DFT results

Q: What does DFT (PBEsol) give for a neutral H vacancy (next to 1 F) in H$_4$PF (P6$_3$mc) (36-atom cell, from the pure elements)?
A: The E$_f$ is 2.04 eV.

Q: What does DFT-LDA give for a neutral Ta antisite on the W site in TaWTe$_4$ (P-6m2) (24-atom cell, from the pure elements) (remark: doubtful: it includes the strain energy of another functional's geometry)?
A: The E$_f$ is -0.88 eV.

Task: estimate the r2SCAN+D3(BJ) result for a neutral Al antisite on the Cu site in CuAl$_3$ (P4/mmm) (32-atom cell, Cu-rich) (remark: doubtful: it includes the strain energy of another functional's geometry).
Answer: E$_f$ 0.54 eV

Task: estimate the PET-MAD-S 1.6+D3(BJ) (machine-learned potential) result for a neutral Zn antisite on the Mg site (site 2 of 2) in ordered Mg$_{0.4}$Zn$_{0.6}$S (Cm) (30-atom cell, from the pure elements).
Answer: E$_f$ 1.30 eV

Q: What does r2SCAN meta-GGA give for a neutral Ca-on-La antisite in Ca3La3Pb2 (R-3m) (32-atom cell, from the pure elements)?
A: The E$_f$ is 0.18 eV.

Q: What does SevenNet-l3i5 (machine-learned potential) give for a neutral N vacancy in ordered Ta$_{0.5}$Nb$_{0.5}$N (Imm2) (32-atom cell, from the pure elements)?
A: The E$_f$ is 3.71 eV.

Task: estimate the DFT (PBEsol) result for a neutral O vacancy (site 2 of 8) in HfZrTi$_2$O$_8$ (Cm) (36-atom cell, from the pure elements).
Answer: E$_f$ 5.73 eV

Q: What does SevenNet-l3i5 (machine-learned potential) give for a neutral Li vacancy in hexagonal lithium iodate (30-atom cell, from the pure elements)?
A: The E$_f$ is 4.32 eV.

Q: What does DFT (PBE) give for a neutral Ga-on-As antisite (next to 4 Ga) in Ga2AlPAs2 (P3m1) (24-atom cell, from the pure elements) (remark: doubtful)?
A: The E$_f$ is 1.67 eV.

Task: estimate the DFT-LDA result for a neutral Sn-on-Se antisite in PbSnSSe (R3m) (28-atom cell, from the pure elements) (remark: doubtful: it includes the strain energy of another functional's geometry).
Answer: E$_f$ 1.86 eV

Q: What does PBE+D4 give for a neutral Te-on-Sb antisite (site 1 of 3) in BiSb3SeTe5 (Cm) (30-atom cell, from the pure elements) (remark: doubtful: it includes the strain energy of another functional's geometry)?
A: The E$_f$ is 0.86 eV.

Task: estimate the MACE-MPA-0 (machine-learned potential) result for a neutral O vacancy (next to 4 Zr) in ordered Hf$_{0.2}$Zr$_{0.8}$O$_2$ (I4/m) (45-atom cell, from the pure elements).
Answer: E$_f$ 3.21 eV